Relaxed structures from a DFT study of an O vacancy near the interface of SiO2 on the polar faces of 4H-SiC (model 3)

They can include metastable forms and reference structures, such as a clean host or a free molecule. Learned potentials proposed many of the starting structures, and made any amorphous part.

A periodic cell (C91H8O61Si119), relaxed in r2SCAN:
279
Lattice="11.0972 0 0 -0.4268 11.089 0 -0.2774 0.1456 26.3739" pbc="T T T"
C 4.125 4.495 0.607
C 3.281 7.477 0.584
C 0.044 0.042 0.731
C 8.036 0.782 0.657
C 5.032 1.515 0.688
C 1.966 2.175 0.739
C 10.134 3.002 0.712
C 7.129 3.752 0.673
C 1.161 5.211 0.734
C 6.319 6.701 0.749
C 5.514 9.639 0.667
C 9.304 5.955 0.776
C 0.339 8.16 0.778
C 8.516 8.979 0.806
C 2.418 10.398 0.825
Si 3.721 2.744 1.225
Si 9.778 1.252 1.259
Si 6.74 2.015 1.301
Si 0.732 3.487 1.321
Si 8.851 4.23 1.304
Si 5.852 4.976 1.301
Si 2.869 5.733 1.264
Si 8.038 7.195 1.326
Si 5.021 7.932 1.292
Si 4.192 10.874 1.271
Si -0.099 6.444 1.355
Si 2.034 8.646 1.364
Si 10.237 9.434 1.391
Si 7.18 10.176 1.357
Si 1.631 0.532 1.604
C 9.738 1.257 3.184
C 6.735 2.003 3.187
C 3.732 2.745 3.153
C 0.756 3.481 3.214
C 8.862 4.22 3.2
C 5.866 4.967 3.187
C 2.892 5.715 3.173
C -0.088 6.441 3.24
C 8.027 7.201 3.215
C 5.019 7.924 3.19
C 7.174 10.146 3.229
C 4.178 10.87 3.187
C 2.049 8.646 3.251
C 10.187 9.406 3.269
C 1.624 0.524 3.394
Si 6.311 0.28 3.838
Si 8.448 2.49 3.821
Si 5.449 3.239 3.808
Si 2.468 3.983 3.817
Si 10.574 4.718 3.846
Si 7.585 5.46 3.824
Si 4.591 6.198 3.829
Si 6.734 8.413 3.839
Si 3.355 1.029 3.871
Si 0.321 1.774 3.889
Si 1.619 6.924 3.866
Si 9.737 7.675 3.87
Si 3.753 9.15 3.853
Si 0.778 9.865 3.931
Si 8.89 10.631 3.857
C 6.316 0.271 5.732
C 8.451 2.488 5.72
C 5.461 3.235 5.706
C 2.476 3.975 5.721
C 10.585 4.714 5.741
C 7.588 5.455 5.719
C 4.595 6.191 5.73
C 6.734 8.402 5.735
C 3.753 9.148 5.75
C 8.883 10.616 5.748
C 3.346 1.021 5.756
C 0.335 1.76 5.767
C 1.624 6.922 5.761
C 9.736 7.665 5.766
C 0.776 9.87 5.803
Si 6.74 2 6.342
Si 8.873 4.223 6.339
Si 5.88 4.96 6.346
Si 1.626 0.522 6.383
Si 9.726 1.253 6.361
Si 3.763 2.751 6.351
Si 0.771 3.487 6.369
Si 2.895 5.691 6.38
Si -0.079 6.432 6.392
Si 8.022 7.174 6.364
Si 5.027 7.91 6.37
Si 2.055 8.64 6.405
Si 10.16 9.385 6.405
Si 7.171 10.122 6.361
Si 4.188 10.87 6.374
C 9.73 1.239 8.229
C 6.743 1.995 8.229
C 3.765 2.748 8.226
C 8.881 4.228 8.214
C 5.881 4.959 8.236
C 7.174 10.11 8.249
C 1.627 0.513 8.269
C 0.775 3.471 8.257
C 2.89 5.683 8.282
C -0.067 6.43 8.293
C 8.032 7.172 8.251
C 5.024 7.901 8.261
C 2.054 8.636 8.295
C 10.167 9.383 8.298
C 4.185 10.864 8.256
Si 10.142 2.968 8.825
Si 7.177 3.731 8.839
Si 8.027 0.751 8.852
Si 5.026 1.511 8.866
Si 2.077 2.24 8.87
Si 4.173 4.459 8.892
Si 1.19 5.176 8.945
Si 9.318 5.947 8.887
Si 6.327 6.685 8.872
Si 3.322 7.398 8.93
Si 8.461 8.886 8.914
Si 5.464 9.627 8.882
Si 2.482 10.364 8.9
Si -0.514 11.117 8.91
Si 0.35 8.153 8.953
C 8.017 0.736 10.728
C 2.112 2.217 10.739
C 10.108 2.943 10.671
C 7.189 3.739 10.711
C 5.022 1.514 10.755
C 4.172 4.462 10.792
C 9.341 5.953 10.78
C 6.341 6.693 10.753
C 3.313 7.38 10.844
C 8.476 8.88 10.825
C 5.465 9.62 10.769
C 2.492 10.356 10.79
C -0.512 11.13 10.823
C 1.175 5.123 10.898
C 0.36 8.154 10.878
Si 6.749 2.003 11.282
Si 8.919 4.219 11.325
Si 5.899 4.967 11.323
Si 1.66 0.519 11.393
Si 9.678 1.268 11.407
Si 0.71 3.29 11.358
Si 8.05 7.138 11.442
Si 5.041 7.892 11.398
Si 7.178 10.113 11.386
Si 4.199 10.868 11.385
Si 3.779 2.757 11.462
Si 2.884 5.644 11.511
Si -0.066 6.413 11.513
Si 2.078 8.661 11.487
Si 10.172 9.41 11.495
C 6.759 2.002 13.093
C 5.897 4.996 13.146
C 9.001 4.243 13.161
C 1.659 0.632 13.278
C 5.065 7.896 13.274
C 7.192 10.127 13.264
C 4.228 10.892 13.268
C 9.696 1.35 13.379
Si 0.376 2.055 13.406
C -0.022 6.468 13.446
C 8.068 7.112 13.373
C 2.111 8.743 13.414
C 10.181 9.472 13.436
C 3.813 2.796 13.464
C 2.903 5.689 13.469
Si 6.362 0.338 13.766
Si 6.785 8.366 13.85
Si 3.397 1.032 13.909
Si 8.329 2.656 13.867
Si 5.691 3.303 13.901
Si 7.591 5.265 13.895
Si 4.674 6.164 13.886
Si 9.751 7.71 14.026
Si 3.886 9.18 13.971
Si 0.811 10.025 14.002
Si 8.843 10.7 13.994
Si 10.493 4.809 14.14
Si 1.69 7.029 14.058
Si 2.568 3.992 14.292
C 0.708 3.499 14.497
C 7.198 3.726 15.113
O 6.466 0.556 15.383
O 3.414 0.811 15.53
O 4.819 5.988 15.51
H 9.727 7.778 15.504
O 6.745 8.27 15.476
O 9.841 5.171 15.629
O 4.264 9.171 15.606
O 0.947 10.219 15.649
O 8.505 10.737 15.633
O 1.841 7.28 15.686
O 2.657 3.804 15.986
H 7.207 3.74 16.199
Si 1.151 3.107 16.253
Si 7.142 11.137 16.448
Si 2.208 0.276 16.466
Si 5.592 8.773 16.498
O 1.246 1.559 16.711
Si 10.403 5.103 17.14
Si 4.662 6.112 17.107
O 0.056 3.674 17.326
Si 1.831 6.921 17.265
O 6.353 9.976 17.283
O 7.903 1.256 17.45
O 0.476 6.129 17.463
O 5.24 7.578 17.524
O 3.135 6.046 17.601
O 5.448 4.907 17.814
O 2.395 10.837 17.848
O 9.257 5.584 18.168
O 1.762 8.031 18.445
Si 7.582 1.724 18.942
O 7.019 3.238 18.997
Si 5.706 4.16 19.216
O 10.449 7.768 19.485
Si 2.464 10.671 19.451
Si 9.583 6.386 19.558
O 6.494 0.754 19.669
O 4.447 3.242 19.659
O 8.978 1.639 19.761
Si 0.852 8.33 19.772
O 3.763 9.745 19.837
O 1.09 9.934 19.953
O 2.992 1.054 20.129
O 8.146 6.808 20.137
O 5.984 5.275 20.35
O 10.421 5.287 20.422
O 5.779 7.925 20.491
Si 3.826 2.271 20.805
Si 6.702 6.639 20.829
Si 4.69 9.03 20.975
O 1.29 7.667 21.196
Si 6.254 0.668 21.283
Si 9.051 1.705 21.369
O 5.02 1.623 21.688
O 5.521 10.226 21.705
O 2.904 3.135 21.799
O 9.445 3.195 21.799
Si 10.326 4.538 21.849
O 10.116 0.662 21.979
O 7.597 1.264 21.965
O 3.719 8.255 21.998
O 2.782 5.77 22.102
Si 2.427 7.342 22.302
O 6.998 6.471 22.419
O 0.664 4.232 22.495
Si 2.267 4.337 22.657
O 9.528 5.551 22.791
O 8.748 9.642 23.241
Si 8.163 6.037 23.447
Si 9.506 11.065 23.424
O 2.012 7.621 23.879
O -0.12 11.03 24.092
O 2.661 4.255 24.238
O 8.655 7.294 24.317
O 9.032 0.832 24.447
Si 8.061 8.762 24.415
O 7.665 4.97 24.52
O 6.455 8.644 24.509
O 7.175 2.448 24.65
O 5.231 4.071 24.615
O 3.965 9.117 24.681
O 5.951 11.124 24.66
O 4.099 6.413 24.754
Si 3.907 4.834 25.12
Si 3.18 7.736 25.055
Si 7.598 1 25.178
Si 6.722 3.869 25.2
Si 5.386 9.689 25.186
Si 0.83 0.383 25.548
O 1.377 1.955 25.691
O 8.548 9.455 25.784
O 1.749 10.532 25.773
H 4.76 1.642 25.963
H 9.891 3.169 25.988
H 0.836 5.353 26.009
H 6.059 6.844 26.028
H 9.066 6.116 26.061
H 0.065 8.315 26.054

A periodic cell (C91H8O61Si119, charge +2), relaxed in r2SCAN:
279
Lattice="11.0972 0 0 -0.4268 11.089 0 -0.2774 0.1456 26.3739" pbc="T T T"
C 4.13 4.509 0.612
C 3.286 7.492 0.588
C 0.051 0.058 0.742
C 8.043 0.796 0.663
C 5.039 1.531 0.698
C 1.972 2.189 0.75
C 10.142 3.017 0.722
C 7.138 3.769 0.671
C 1.167 5.226 0.744
C 5.517 9.655 0.672
C 9.309 5.97 0.782
C 6.324 6.715 0.756
C 0.345 8.176 0.787
C 8.521 8.99 0.815
C 2.425 10.415 0.838
Si 3.729 2.76 1.227
Si 9.784 1.266 1.259
Si 6.749 2.032 1.299
Si 0.739 3.502 1.325
Si 8.857 4.245 1.303
Si 5.859 4.988 1.298
Si 2.877 5.748 1.262
Si 8.042 7.209 1.329
Si 5.024 7.948 1.289
Si 4.2 10.89 1.274
Si -0.094 6.459 1.356
Si 2.041 8.662 1.365
Si 10.242 9.451 1.393
Si 7.184 10.191 1.356
Si 1.637 0.548 1.611
C 9.746 1.275 3.198
C 6.744 2.021 3.198
C 3.741 2.761 3.167
C 0.764 3.498 3.229
C 8.871 4.236 3.21
C 5.876 4.981 3.196
C 2.901 5.731 3.183
C -0.081 6.458 3.25
C 8.034 7.216 3.225
C 5.027 7.941 3.196
C 7.182 10.163 3.237
C 4.186 10.888 3.198
C 2.057 8.665 3.26
C 10.194 9.425 3.28
C 1.632 0.543 3.409
Si 6.319 0.297 3.839
Si 8.456 2.507 3.824
Si 5.457 3.255 3.81
Si 2.477 4 3.817
Si 10.582 4.734 3.846
Si 7.595 5.474 3.825
Si 4.603 6.216 3.823
Si 6.742 8.431 3.837
Si 3.363 1.046 3.874
Si 0.329 1.791 3.893
Si 1.628 6.943 3.861
Si 9.743 7.695 3.866
Si 3.762 9.167 3.852
Si 0.786 9.883 3.933
Si 8.897 10.65 3.86
C 6.326 0.289 5.745
C 8.46 2.505 5.737
C 5.47 3.25 5.724
C 2.487 3.993 5.739
C 7.602 5.469 5.735
C 4.613 6.211 5.732
C 6.747 8.422 5.744
C 3.354 1.038 5.773
C 0.344 1.781 5.79
C 10.595 4.732 5.758
C 1.635 6.944 5.766
C 9.742 7.689 5.77
C 3.765 9.167 5.759
C 0.785 9.892 5.817
C 8.892 10.64 5.765
Si 6.75 2.014 6.347
Si 8.884 4.236 6.345
Si 5.892 4.977 6.344
Si 1.638 0.541 6.386
Si 9.734 1.274 6.368
Si 3.772 2.765 6.356
Si 0.782 3.506 6.366
Si 2.916 5.716 6.362
Si -0.072 6.46 6.374
Si 8.032 7.193 6.36
Si 5.041 7.93 6.365
Si 2.068 8.662 6.401
Si 10.168 9.407 6.401
Si 7.18 10.142 6.365
Si 4.199 10.886 6.377
C 6.755 2.007 8.249
C 8.896 4.238 8.246
C 5.894 4.973 8.245
C 1.636 0.534 8.3
C 9.743 1.263 8.264
C 3.774 2.76 8.256
C 0.79 3.499 8.303
C 2.919 5.713 8.271
C -0.065 6.466 8.283
C 8.043 7.189 8.257
C 5.043 7.922 8.266
C 2.066 8.661 8.303
C 10.173 9.406 8.306
C 7.187 10.131 8.268
C 4.195 10.881 8.273
Si 10.148 2.983 8.837
Si 7.181 3.741 8.846
Si 8.038 0.767 8.871
Si 5.042 1.52 8.879
Si 2.095 2.248 8.87
Si 4.191 4.478 8.889
Si 1.218 5.254 8.874
Si 9.325 5.969 8.884
Si 6.338 6.701 8.873
Si 3.345 7.43 8.919
Si 0.361 8.186 8.942
Si 8.469 8.901 8.917
Si 5.477 9.644 8.888
Si 2.496 10.383 8.912
Si -0.507 11.128 8.92
C 7.2 3.742 10.721
C 8.046 0.757 10.768
C 5.032 1.522 10.775
C 2.097 2.254 10.842
C 10.165 2.966 10.774
C 4.184 4.473 10.796
C 1.215 5.233 10.833
C 9.35 5.965 10.781
C 6.35 6.701 10.761
C 3.335 7.411 10.835
C 8.482 8.886 10.836
C 5.478 9.638 10.782
C 2.493 10.386 10.819
C -0.506 11.133 10.848
C 0.369 8.184 10.871
Si 0.785 3.488 11.004
Si 6.761 2.012 11.308
Si 8.904 4.246 11.341
Si 5.913 4.978 11.33
Si 1.64 0.516 11.423
Si 9.712 1.255 11.442
Si 8.051 7.146 11.448
Si 5.059 7.907 11.403
Si 7.188 10.116 11.403
Si 4.211 10.875 11.403
Si 3.819 2.773 11.488
Si 2.928 5.688 11.488
Si -0.07 6.463 11.483
Si 2.088 8.667 11.487
Si 10.17 9.406 11.503
C 6.765 1.988 13.121
C 8.955 4.23 13.161
C 5.892 4.983 13.154
C 1.655 0.562 13.329
C 5.064 7.88 13.281
C 7.181 10.1 13.281
C 4.232 10.872 13.289
C 2.903 5.676 13.435
C -0.02 6.459 13.393
C 8.063 7.096 13.382
C 2.123 8.698 13.413
C 10.176 9.438 13.448
C 9.671 1.291 13.467
C 3.835 2.768 13.469
Si 0.312 1.732 13.745
Si 6.365 0.32 13.797
Si 3.425 1.006 13.943
Si 8.306 2.658 13.919
Si 5.7 3.296 13.922
Si 7.573 5.264 13.913
Si 4.673 6.15 13.894
Si 6.775 8.342 13.868
Si 10.47 4.809 14.034
Si 9.748 7.675 14.029
Si 3.892 9.153 13.992
Si 0.82 9.916 14.018
Si 8.808 10.616 14.041
C 0.708 3.446 14.146
Si 1.681 6.988 14.053
Si 2.573 3.973 14.177
C 7.192 3.735 15.146
O 6.481 0.546 15.407
O 9.916 5.192 15.544
O 4.804 5.956 15.509
H 9.757 7.742 15.504
O 6.741 8.251 15.489
O 3.425 0.776 15.56
O 4.257 9.139 15.624
O 1.763 7.189 15.683
O 0.991 10.096 15.652
O 8.496 10.682 15.668
O 2.513 3.81 15.871
Si 1.067 3.055 16.071
H 7.181 3.749 16.231
Si 2.183 0.215 16.436
O 1.108 1.465 16.352
Si 5.591 8.746 16.523
Si 7.138 11.116 16.495
O -0.082 3.534 17.088
Si 10.389 5.05 17.084
Si 4.676 6.077 17.118
Si 1.813 6.84 17.275
O 6.335 9.955 17.305
O 7.92 1.24 17.472
O 0.554 5.906 17.516
O 5.256 7.539 17.531
O 3.148 6.015 17.587
O 5.444 4.856 17.803
O 2.265 10.932 17.886
O 9.243 5.547 18.085
O 1.7 7.984 18.407
Si 7.588 1.72 18.97
O 7.01 3.228 19.005
Si 5.679 4.125 19.229
O 10.418 7.696 19.446
Si 9.537 6.323 19.516
Si 2.408 10.661 19.487
O 4.421 3.193 19.644
O 6.5 0.74 19.671
O 8.983 1.657 19.785
Si 0.81 8.275 19.762
O 3.727 9.736 19.793
O 1.048 9.88 19.944
O 8.087 6.744 20.05
O 2.947 1.027 20.188
O 10.354 5.2 20.365
O 5.92 5.256 20.352
O 5.74 7.907 20.462
Si 3.808 2.251 20.827
Si 6.664 6.621 20.805
Si 4.657 9.02 20.945
O 1.253 7.614 21.18
Si 6.247 0.649 21.287
Si 9.044 1.7 21.4
O 5.019 1.612 21.688
O 5.489 10.207 21.68
O 2.904 3.135 21.814
Si 10.305 4.527 21.84
O 9.414 3.188 21.858
O 10.123 0.661 21.989
O 7.591 1.23 21.976
O 3.67 8.268 21.966
O 2.784 5.768 22.107
Si 2.401 7.333 22.296
O 7.001 6.483 22.387
O 0.655 4.241 22.468
Si 2.257 4.339 22.661
O 9.531 5.593 22.743
O 8.757 9.644 23.253
Si 8.164 6.048 23.422
Si 9.515 11.066 23.436
O 2.004 7.627 23.875
O -0.111 11.038 24.103
O 2.65 4.264 24.245
O 8.644 7.292 24.316
Si 8.065 8.765 24.422
O 9.04 0.837 24.458
O 7.676 4.965 24.487
O 6.459 8.652 24.521
O 5.231 4.083 24.619
O 7.174 2.454 24.654
O 3.965 9.127 24.68
O 5.954 11.134 24.664
O 4.096 6.423 24.758
Si 3.176 7.746 25.046
Si 3.904 4.843 25.116
Si 7.603 1.008 25.178
Si 6.728 3.882 25.188
Si 5.387 9.699 25.184
Si 0.839 0.399 25.553
O 1.383 1.972 25.705
O 8.561 9.452 25.793
O 1.759 10.549 25.787
H 4.768 1.659 25.972
H 9.901 3.184 25.997
H 0.841 5.364 26.018
H 6.065 6.859 26.034
H 9.067 6.134 26.066
H 0.07 8.332 26.063

A periodic cell (C91H8O61Si119, charge +1, net moment 1 μB), relaxed in r2SCAN:
279
Lattice="11.0972 0 0 -0.4268 11.089 0 -0.2774 0.1456 26.3739" pbc="T T T"
C 4.127 4.5 0.61
C 3.283 7.482 0.587
C 0.047 0.048 0.737
C 8.039 0.787 0.661
C 5.035 1.521 0.693
C 1.968 2.18 0.744
C 10.137 3.007 0.718
C 7.132 3.758 0.673
C 1.163 5.217 0.739
C 5.515 9.645 0.67
C 9.306 5.96 0.78
C 6.321 6.706 0.754
C 0.341 8.166 0.783
C 8.518 8.982 0.811
C 2.421 10.404 0.832
Si 3.724 2.749 1.226
Si 9.78 1.257 1.259
Si 6.743 2.021 1.301
Si 0.734 3.492 1.323
Si 8.853 4.236 1.304
Si 5.855 4.98 1.3
Si 2.872 5.738 1.264
Si 8.039 7.2 1.328
Si 5.022 7.938 1.292
Si 4.196 10.879 1.273
Si -0.097 6.449 1.356
Si 2.037 8.652 1.365
Si 10.239 9.44 1.393
Si 7.181 10.182 1.358
Si 1.633 0.538 1.608
C 9.741 1.264 3.191
C 6.738 2.01 3.193
C 3.735 2.751 3.16
C 0.759 3.487 3.221
C 8.865 4.225 3.205
C 5.87 4.972 3.192
C 2.895 5.721 3.178
C -0.085 6.447 3.245
C 8.03 7.206 3.221
C 5.022 7.93 3.194
C 7.177 10.152 3.234
C 4.181 10.876 3.193
C 2.052 8.653 3.256
C 10.19 9.412 3.275
C 1.627 0.53 3.401
Si 6.314 0.286 3.839
Si 8.451 2.497 3.823
Si 5.451 3.245 3.809
Si 2.471 3.989 3.817
Si 10.577 4.723 3.847
Si 7.589 5.464 3.825
Si 4.595 6.204 3.827
Si 6.737 8.42 3.839
Si 3.358 1.035 3.873
Si 0.324 1.78 3.891
Si 1.622 6.931 3.865
Si 9.739 7.682 3.869
Si 3.756 9.156 3.853
Si 0.781 9.872 3.933
Si 8.892 10.638 3.859
C 6.32 0.278 5.738
C 8.454 2.494 5.729
C 5.463 3.24 5.715
C 2.48 3.981 5.729
C 10.588 4.72 5.749
C 7.593 5.46 5.728
C 4.601 6.198 5.733
C 6.739 8.409 5.74
C 3.349 1.027 5.765
C 0.338 1.767 5.777
C 1.628 6.93 5.765
C 9.738 7.673 5.769
C 3.758 9.155 5.755
C 0.779 9.879 5.811
C 8.886 10.625 5.757
Si 6.743 2.005 6.344
Si 8.877 4.227 6.342
Si 5.884 4.966 6.345
Si 1.63 0.53 6.384
Si 9.729 1.261 6.364
Si 3.765 2.756 6.354
Si 0.775 3.494 6.367
Si 2.903 5.699 6.373
Si -0.077 6.442 6.385
Si 8.026 7.181 6.363
Si 5.032 7.917 6.368
Si 2.06 8.648 6.403
Si 10.163 9.393 6.403
Si 7.174 10.129 6.362
Si 4.192 10.876 6.375
C 9.735 1.249 8.246
C 6.746 1.999 8.237
C 3.766 2.752 8.242
C 8.887 4.231 8.231
C 5.885 4.964 8.241
C 1.63 0.522 8.284
C 0.78 3.481 8.271
C 2.9 5.694 8.281
C -0.066 6.442 8.292
C 8.036 7.178 8.255
C 5.031 7.909 8.264
C 2.058 8.645 8.299
C 10.169 9.391 8.302
C 7.179 10.117 8.257
C 4.189 10.87 8.264
Si 10.148 2.974 8.83
Si 7.178 3.734 8.842
Si 8.029 0.756 8.858
Si 5.031 1.514 8.871
Si 2.08 2.246 8.87
Si 4.18 4.466 8.892
Si 1.2 5.202 8.916
Si 9.32 5.956 8.886
Si 6.331 6.691 8.873
Si 3.33 7.41 8.926
Si 0.354 8.165 8.948
Si 8.464 8.891 8.914
Si 5.468 9.633 8.884
Si 2.487 10.371 8.903
Si -0.512 11.12 8.912
C 8.025 0.744 10.742
C 10.127 2.951 10.717
C 7.192 3.74 10.716
C 5.025 1.517 10.764
C 2.108 2.23 10.786
C 4.176 4.466 10.795
C 9.343 5.958 10.782
C 6.343 6.696 10.757
C 3.32 7.392 10.841
C 8.478 8.882 10.83
C 5.469 9.627 10.774
C 2.493 10.367 10.801
C -0.51 11.13 10.832
C 1.189 5.162 10.88
C 0.364 8.165 10.876
Si 0.742 3.378 11.235
Si 6.753 2.007 11.292
Si 8.907 4.233 11.333
Si 5.904 4.973 11.327
Si 1.652 0.512 11.402
Si 9.687 1.258 11.416
Si 8.049 7.142 11.445
Si 5.047 7.898 11.4
Si 7.181 10.114 11.392
Si 4.204 10.87 11.392
Si 3.8 2.765 11.475
Si 2.904 5.663 11.504
Si -0.07 6.436 11.503
Si 2.081 8.663 11.487
Si 10.17 9.407 11.498
C 6.761 1.998 13.104
C 8.98 4.241 13.161
C 5.894 4.992 13.15
C 1.659 0.603 13.296
C 5.064 7.892 13.278
C 7.187 10.117 13.27
C 4.229 10.885 13.276
C 9.68 1.326 13.406
C -0.022 6.469 13.426
C 8.065 7.108 13.378
C 2.115 8.728 13.414
C 10.179 9.461 13.441
Si 0.34 1.903 13.525
C 3.823 2.786 13.466
C 2.904 5.687 13.457
Si 6.362 0.332 13.78
Si 3.412 1.023 13.924
Si 8.317 2.66 13.888
Si 5.696 3.302 13.91
Si 7.582 5.269 13.904
Si 4.675 6.161 13.892
Si 6.78 8.358 13.859
Si 9.748 7.699 14.03
Si 3.888 9.171 13.982
Si 0.813 9.979 14.012
Si 8.827 10.664 14.013
Si 10.476 4.818 14.096
Si 1.686 7.016 14.059
Si 2.577 3.99 14.244
C 0.709 3.486 14.348
C 7.195 3.732 15.128
O 6.471 0.555 15.393
O 3.422 0.796 15.541
O 4.816 5.975 15.511
H 9.739 7.767 15.506
O 6.743 8.265 15.482
O 9.863 5.187 15.591
O 4.261 9.161 15.614
O 0.965 10.174 15.649
O 8.501 10.721 15.645
O 1.811 7.248 15.686
O 2.596 3.811 15.937
Si 1.118 3.082 16.174
H 7.196 3.745 16.213
Si 2.204 0.252 16.459
Si 5.591 8.764 16.51
Si 7.14 11.132 16.468
O 1.2 1.527 16.584
Si 10.392 5.084 17.114
Si 4.67 6.098 17.114
O -0.01 3.614 17.21
Si 1.827 6.888 17.271
O 6.346 9.97 17.292
O 7.909 1.254 17.459
O 0.509 6.037 17.482
O 5.247 7.564 17.527
O 3.143 6.031 17.594
O 5.45 4.887 17.811
O 2.357 10.864 17.863
O 9.25 5.569 18.135
O 1.74 8.011 18.432
Si 7.585 1.722 18.956
O 7.018 3.234 19.002
Si 5.697 4.146 19.224
Si 9.566 6.36 19.543
O 10.439 7.738 19.468
Si 2.446 10.665 19.468
O 6.498 0.747 19.671
O 4.438 3.222 19.652
O 8.982 1.643 19.771
Si 0.837 8.308 19.77
O 3.751 9.738 19.825
O 1.075 9.912 19.948
O 2.976 1.043 20.149
O 8.124 6.782 20.104
O 5.96 5.267 20.353
O 10.396 5.251 20.399
O 5.766 7.917 20.482
Si 3.82 2.262 20.814
Si 6.689 6.631 20.823
Si 4.68 9.024 20.969
O 1.277 7.647 21.191
Si 6.253 0.659 21.286
Si 9.05 1.701 21.382
O 5.02 1.617 21.688
O 5.511 10.218 21.698
O 2.906 3.134 21.804
O 9.431 3.192 21.821
Si 10.319 4.532 21.846
O 10.121 0.661 21.985
O 7.596 1.25 21.97
O 3.703 8.257 21.991
O 2.782 5.768 22.105
Si 2.418 7.337 22.302
O 7.001 6.474 22.41
O 0.661 4.232 22.484
Si 2.264 4.336 22.659
O 9.532 5.566 22.774
O 8.75 9.643 23.248
Si 8.166 6.04 23.44
Si 9.51 11.065 23.431
O 2.008 7.623 23.88
O -0.116 11.031 24.099
O 2.657 4.257 24.242
O 8.653 7.293 24.319
Si 8.063 8.763 24.42
O 9.036 0.835 24.453
O 7.671 4.968 24.51
O 6.457 8.644 24.517
O 5.232 4.077 24.618
O 7.173 2.449 24.653
O 3.965 9.12 24.683
O 5.954 11.126 24.662
O 4.097 6.417 24.758
Si 3.907 4.837 25.119
Si 3.178 7.739 25.052
Si 7.601 1.002 25.179
Si 6.725 3.873 25.196
Si 5.387 9.691 25.186
Si 0.834 0.388 25.551
O 1.379 1.961 25.698
O 8.553 9.454 25.79
O 1.753 10.538 25.78
H 4.764 1.648 25.968
H 9.895 3.174 25.993
H 0.838 5.357 26.014
H 6.061 6.849 26.032
H 9.067 6.123 26.064
H 0.067 8.321 26.059
